Computed values

PBEsol on HSE06 geometries gives the point defect Mn(In) in zinc-blende InP (F-43m) (charge -1, spin 5/2, about Td symmetry, nucleus: P with 1 Mn at 2.48 Å and 3 In at 2.54 Å, 2.48 Å from the atom with the most spin, mean of 4 alike) (remark: the isotropic part lacks core polarization; in a test radical the isotropic part was over 25% off the all-electron value) an isotropic ³¹P hyperfine coupling a of 8.70 MHz and an axial ³¹P hyperfine coupling b (A∥ = a + 2b) of 0.93 MHz.